DFT results

HSE12 predicts that AgAuIn2 (P4/mmm) (at 10 GPa) (remark: doubtful) has a Fermi velocity averaged over the Fermi surface of 12.11 10⁵ m/s.
GGA-PBEsol gives Hg<sub>2</sub>Cd<sub>3</sub>S<sub>4</sub>Te (Imm2) (-1.5% biaxial strain in the (100) plane) (remark: without LO-TO splitting) a maximum zone-center phonon frequency (no LO-TO splitting) of 276 cm-1.